NiAs-type titanium(II) selenide
functional: r2SCAN
TCW: -373 K